* amorphous oxide with a metal composition of In:Ga:Zn = 1:3:6, Ga atom (bonded to 4 O at 1.81 to 1.90 Å), no defects, quench #4: r2SCAN meta-GGA (remark: such values missed their lab check; a learned potential made the glass) quadrupole interaction constant C_Q of the ⁷¹Ga nucleus -14.3 MHz, quadrupole asymmetry parameter η 0.37
* amorphous InGaZnO4 of low density (5.53 g/cm³), O atom (bonded to 4 In at 2.06 to 2.42 Å), defect-free, quenched sample 4: LAK on r2SCAN geometries (remark: such values missed their lab check; a learned potential made the glass) ¹⁷O quadrupole coupling C_Q (eQV_zz/h) 3.19 MHz
* gaseous HfHF2, name: difluorohydridohafnium: binary-encounter-Bethe (BEB) theory on Hartree-Fock orbitals with an ωB97M-V threshold (remark: not checked against measurements; Hartree-Fock's electronic state may differ from DFT's) electron-impact TICS at 10 eV 0.240 Å², electron-impact TICS at 12 eV 0.484 Å², electron-impact TICS at 15 eV 1.11 Å², electron-impact TICS at 20 eV 2.20 Å², electron-impact TICS at 30 eV 4.06 Å², electron-impact TICS at 50 eV 5.61 Å²
* antipolar orthorhombic (Pbca) ZrO2 with Y on 12.5% of the cation sites and compensating vacancies on 3.12% of the O sites, stress-free, one quasi-random Zr28Y4O62 cell: r2SCAN+rVV10 effective coordination number around Y 6.7, mean bond length around Y 2.288 Å, effective coordination number around Zr 6.6, mean bond length around Zr 2.142 Å, effective coordination number around O 3.4, mean bond length around O 2.153 Å
* hydroxylated monoclinic ZrO<sub>2</sub>(-111) surface (4.5 bridging OH/nm²), surface O atom (bonded to 2 Zr, and to Si of the adsorbate; 0.3 Å below the adsorbate-free surface's top heavy atom) beside the adsorbed product of the step O-H* + SiMe3(NMe2) → O-SiMe3* + HNMe2, adsorbate coverage of 0.75 per nm²: r2SCAN ΔSCF on r2SCAN+rVV10 geometries (remark: its lab check passed, but had no case like this; the product may have lower forms) oxygen 1s ionisation energy referred to the adsorbate-free surface's vacuum level after calibration against a single measured line 535.38 eV, O 1s relative binding energy (substrate line set to zero) 0.72 eV, initial-state O 1s chemical shift referenced to the substrate signal 0.13 eV, O 1s final-state shift vs. the substrate line 0.59 eV
* gaseous AlMe2(CH2tBu), name: dimethyl(neopentyl)aluminium: binary-encounter-Bethe (BEB) theory on Hartree-Fock orbitals with an ωB97M-V threshold (remark: not checked against measurements) Maxwell-averaged electron ionisation rate coefficient ⟨σv⟩ at T<sub>e</sub> = 2 eV 4.5e-16 m³/s, Maxwell-averaged electron ionisation rate coefficient ⟨σv⟩ at T<sub>e</sub> = 3 eV 3.9e-15 m³/s, Maxwell-averaged electron ionisation rate coefficient ⟨σv⟩ at T<sub>e</sub> = 5 eV 2.7e-14 m³/s, Maxwell-averaged electron ionisation rate coefficient ⟨σv⟩ at T<sub>e</sub> = 10 eV 1.5e-13 m³/s
* α-Al2O3 [R-3c], As on Al's site, charge +1, spin 1/2, about C3 symmetry, nucleus: Al with 6 O at 1.85 to 1.97 Å, 3.54 Å from the atom with the most spin, mean of 3 alike: HSE06 hybrid DFT (remark: this charge is never the stable one; the isotropic part lacks core polarization) smallest-magnitude principal value of the ²⁷Al hyperfine tensor 2.22 MHz, intermediate-magnitude principal value of the ²⁷Al hyperfine tensor 2.51 MHz, aluminum-27 A-tensor principal value with the largest magnitude 4.19 MHz
* reactant complex of the gas-phase ligand exchange ScCp2Cl + AlH3 → ScHCp2 + AlH2Cl, multiplicity = 1: ωB97X-D3(BJ) entropy difference ΔS vs. free reactants (298 K, 1 bar) -165.9 J/(mol K), additional inter-reactant Sc–Al bond distance 2.94 Å, Mayer bond order for the additional inter-reactant Sc-Al bond 0.23, additional inter-reactant C–Al bond distance 2.25 Å, Mayer bond order for the additional inter-reactant C-Al bond 0.39, sum of Hirshfeld charges on the atoms of the first reactant 0.09 e
* 2H-WSe<sub>2</sub> (P63/mmc) with 12.5% of the W atoms replaced by Nb (2.0×10²¹ cm⁻³), bulk layered compound, periodic impurities in the neutral charge state, lattice vectors from r2SCAN+rVV10 before doping, SOC off: LAK on r2SCAN+rVV10 geometries (remark: not checked against measurements) band velocity at E<sub>F</sub> normalised to the undoped value after correction for band folding by the dopant array 0.95, Bloch character of the unfolded band at the Fermi energy 91 %, relative Nb weight in the band's Fermi-surface states 13 %, fraction of the band on the replaced host atom prior to doping, at the Fermi surface 9.4 %
* gaseous YI2(OH), name: hydroxodiiodoyttrium: ωB97X-D3(BJ) q<sub>Hirshfeld</sub>(Y) 0.78 e, Hirshfeld net atomic charge on each iodine -0.26 e, Hirshfeld partial charge of the OH fragment -0.27 e
* cobalt (Co) [Fm-3m], N interstitial defect (N<sub>i</sub>), ferromagnetic, lowest-energy site, N coordinated by 6 Co, referenced to NH<sub>3</sub> with H<sub>2</sub> released: r2SCAN on rescaled RPBE geometries (remark: the same calculation in RPBE missed its lab check on heats of solution; this functional tends to overestimate metals' moments) solution energy without ZPE correction 2.11 eV, energy of solution E<sub>sol</sub> corrected for zero-point vibrations using RPBE frequencies 1.69 eV
* gas-phase conversion of SiCl<sub>4</sub> to SiCl<sub>3</sub>OCHO via protonolysis by HCOOH with release of HCl: PW6B95-D3(BJ)//ωB97X-D3(BJ) ΔH<sub>rxn</sub> at 298 K 4.8 kJ/mol
* amorphous oxide with a metal composition of In:Ga:Zn = 5:1:6, O atom (neighbours Ga at 1.85 Å (which has 4 O), In at 2.03 Å (5 O), In at 2.18 Å (5 O); 2.85 Å from the defect) at an O vacancy holding one H (charge +1; as H on metal; the missing O was bonded to 3 In; nearest metals In at 2.1 Å, In at 2.3 Å, In at 2.6 Å, In at 2.9 Å and In at 3.3 Å): r2SCAN meta-GGA (remark: not checked against measurements; a learned potential made the glass; without the cell's charged background, about 0.2 eV higher per unit of positive charge; with the core hole its sign may differ) initial-state contribution to the O 1s binding energy shift from the average over O atoms in the defect-free film 0.18 eV, defect-induced initial-state shift in the O 1s binding energy of the same atom 0.44 eV
* diamond cubic Si [Fd-3m], interstitial N, charge 0, spin 1/2, about Cs symmetry, nucleus: Si with 4 Si at 2.33 to 2.36 Å, 3.72 Å from the atom with the most spin, mean of 2 alike: HSE06 hybrid DFT Voronoi spin population of the atom 0.030 electrons, s contribution to the site's PAW-sphere spin magnetisation 0.003 electrons, local p-channel spin population (PAW-sphere projection) 0.009 electrons, d-projected spin magnetization within the atom's PAW sphere 0.001 electrons
* pristine Ru(0001), reaction HfCp(NMe2)3 → Hf(C5H5)(NMe2)2* + NMe2* (HfCp(NMe2)3 = (cyclopentadienyl)tris(dimethylamido)hafnium) at a full inhibitor layer of butanal (bound by butanal → C4H7O* + ½ H2; 3.8 per nm²), 1.57 nm² surface unit cell, gas-phase pressure of 10 Pa: transition-state theory on optB88-vdW//r2SCAN+rVV10 (remark: not checked against measurements; an unconfirmed saddle; with estimated vibrations) log10(k/s⁻¹) from the adsorbed state at 250 °C -13.4
* the Si adatom on Hf/Si-terminated FeB-type HfSi(001), ideal cut, lowest-energy termination: r2SCAN meta-GGA (remark: not checked against measurements; this ideal face wouldn't be stable in equilibrium) Vineyard hopping prefactor ν, [010] direction 9.5 THz, modulus of the imaginary normal-mode frequency at the saddle-point configuration, jump along [010] 3.3 THz
* symmetric [010] tilt grain boundary on the (201) plane in beta-tin: r2SCAN meta-GGA (remark: this method missed its lab check; r2SCAN puts another bulk phase lower; a lower structure may exist; may depend on the cell's size; the boundary is a wide layer; sensitive to the k-points) GB energy 0.173 J/m^2, excess volume normalized by grain boundary area 0.21 Å
* HfO<sub>2</sub>/SiO<sub>2</sub>/(110) Si heterostructure, model's 8 O atoms bonded to two Hf and one Si in the amorphous HfO2 in a stack: PBEsol on HSE06 geometries (remark: atoms' shifts narrowly missed their lab check; one small model of the interface; includes this model's interface dipole) mean initial-state O 1s binding energy relative to its average within the amorphous SiO<sub>2</sub> film on the top face of the channel 0.18 eV, minimum initial-state ΔBE(O 1s) vs. the interior average of the amorphous SiO<sub>2</sub> on top of the channel -0.27 eV, highest O 1s binding energy shift neglecting final-state effects, measured from the average line inside the amorphous SiO<sub>2</sub> atop the channel 0.66 eV
* Pb-doped tetragonal (P42/nmc) ZrO<sub>2</sub> with Pb on 9.38% of cation sites and compensating vacancies on 4.69% of O sites, zero external stress, random alloy modelled by one Zr<sub>29</sub>Pb<sub>3</sub>O<sub>61</sub> SQS: DFT (PBEsol) (remark: not checked against measurements; the tetragonal cell is distorted, and is tetragonal only on average) smallest of the three pseudocubic lattice parameters 5.123 Å, intermediate pseudocubic lattice constant 5.123 Å, maximum pseudocubic lattice parameter 5.181 Å
* sodium in place of an tungsten atom in amorphous W<sub>2</sub>N, averaged over the different sites: PBEsol on r2SCAN geometries (remark: not checked against measurements; a learned potential made the glass) substitutional energy with respect to bulk sodium and bulk tungsten 2.62 eV
* amorphous In-Ga oxide (In:Ga = 1:2), Ga atom (bonded to 4 O at 1.81 to 1.88 Å) (the lower in coupling of 2 such), defect-free, quenched sample 1: r2SCAN with semicore states (remark: such values missed their lab check; a learned potential made the glass) quadrupole interaction constant C_Q of the ⁷¹Ga nucleus -13.2 MHz
* gaseous Mg2(thd)2(dmamp)2, from the crystal with space group P-1, 1 formula unit per primitive cell: rev-vdW-DF2 permanent electric dipole moment (μ) 0.00 D, Mg-O bond length (avg.) 1.992 Å, Mg-N bond length (avg.) 2.249 Å, mean bridged Mg-Mg distance 3.036 Å
* TiN(001)/amorphous SiO<sub>2</sub>/TiN(001) with an excess of 1.7 O atoms nm⁻², N atom (bonded to 1 Si at 1.71 Å and 5 Ti at 2.19 to 2.68 Å; 0.5 Å outside the electrode's outer plane) in a stack: LAK ΔSCF on r2SCAN geometries (remark: atoms' shifts narrowly missed their lab check; one small model of the interface) N 1s XPS peak position in binding energy (E<sub>F</sub> = 0, calibrated to one measured peak) 397.33 eV, N 1s CLS vs. mean BE inside the electrode 0.16 eV
* tetragonal barium titanate [P4mm], Ru incorporated on the Ba sublattice (RuBa): DD-RSH-CAM (remark: the perfect host is probably unstable at 0 K) shortest Ru–O separation, defect charge -2 2.08 Å, displacement of Ru from the lattice site in charge state -2 1.73 Å